Simulation summary

[HISS] Ti₃SiO (Cmcm): volume = 12.7 Å³/atom
[DFT (PBEsol)] Zr₂TiC₂ (P4/mbm): density of states within about 0.2 eV of the Fermi level = 0.796 states/eV per atom
[hybrid DFT (HSE06)] stannite Cu₂HgSiTe₄, +2% [100] uniaxial strain, lateral dimensions fixed: mean distance to the nearest neighbour = 2.605 Å, shortest distance from Cu to its first shell of neighbours = 2.609 Å, longest distance from Cu to its first shell of neighbours = 2.613 Å
[HISS] ScBiTe (P4/nmm): shear modulus (Hill average) = 27.45 GPa, Young's modulus (Hill average) = 72.38 GPa, elastic constant C11 = 110.5 GPa, elastic constant C12 = 72.68 GPa, elastic constant C13 = 26.96 GPa, elastic constant C33 = 126.4 GPa
[PBEsol+DMFT] Y₃MnAl₃Ga₂ (P-62m): largest lasting moment of a d shell in the paramagnet = 3.012 μB, largest instantaneous moment of a d shell = 3.256 μB
[DFT (PBEsol)] Nb₂AlW₁₂ (I4/m), [110]–[001] shear strain: +1.5%: density of states within about 0.4 eV of the Fermi level = 0.562 states/eV per atom, energy relative to the unstrained cell = 1.364 meV/atom, shear stress = 1.836 GPa
[r²SCAN+D3(BJ)] HgB₂C₈N₈ (P-3m1), at a pressure of 1.5 GPa (remark: doubtful): hole mass (harmonic mean over directions) = 3.644 m_e
[MS-PBEl] ordered Cs₀.₅K₀.₅InO (Cm): hole mass (harmonic mean over directions) = 1.132 m_e
[DFT (PBEsol)] TiNbMn₂ (P4/mmm): formation energy = -0.25 eV/atom
[DFT (r2SCAN)] ordered Si₀.₅Sn₀.₅ (Pnnm): lattice constant a = 6.010 Å, lattice constant b = 8.460 Å, lattice constant c = 4.254 Å, density = 4.508 g/cm³, mean distance to the nearest neighbour = 2.474 Å
[DFT (PBEsol)] MnPd₃Ni₄ (I4/mmm) (remark: without LO-TO splitting): highest zone-center phonon frequency = 267 cm-1
[SOGGA] ordered PbSe₀.₈Te₀.₂ (I4/m): volume = 29.0 Å³/atom
[hybrid DFT (HSE06)] α-magnesium pyrovanadate, -3% uniaxial deformation along [010] (remark: without LO-TO splitting): highest zone-center phonon frequency = 1045 cm-1
[DFT (PBEsol)] LiCN (lithium cyanide) (Pnma), [001]–[010] shear strain: +2.4%: energy relative to the unstrained cell = 0.081 meV/atom, shear stress = 0.061 GPa
[DFT (PBEsol)] WMnFeAl (F-43m): formation energy = -0.29 eV/atom
[DFT (PBEsol)] MgIrF6 (R-3): net magnetic moment = 0.12 μB/atom